Simulation summary

Q: What does DFT-r2SCAN give for Ru2HfAl (#225)?
A: The average vacancy-set energy is 2.37 eV.

Task: estimate the DFT-HSE06 result for Cu2NiSiTe4 (#121).
Answer: mass per unit volume 5.80 g/cm³ and energy relative to competing phases 43 meV atom⁻¹

Q: What does r²SCAN+rVV10 give for Hg2Al4SnSiAs8 (#5)?
A: The formation enthalpy is -0.31 eV atom⁻¹.

Q: What does r²SCAN+D4 give for V4O9 (C2/m) (remark: the magnetic order is undecided)?
A: The total magnetic moment per atom is 0.15 μ_B/atom.

Q: What does OFR2 give for Pd3PtSb4 (#12)?
A: The total magnetic moment per atom is 0.00 μ_B/atom.

Q: What does DFT-r2SCAN give for Hf4TaGe3 (#140)?
A: The total magnetic moment per atom is 0.00 μ_B/atom.

Task: estimate the DFT-r2SCAN result for Hf2MoSi2 (P4/mbm).
Answer: calculated electronic band gap 0.00 eV

Q: What does DFT-r2SCAN give for CuZn2Al3O8 (#166)?
A: The maximum on-site magnetic moment is 0.99 Bohr magnetons, the saturation magnetisation μ_0M_s is 0.00 T and the energy change from FM to the most stable non-FM ordering is -46 meV per magnetic atom.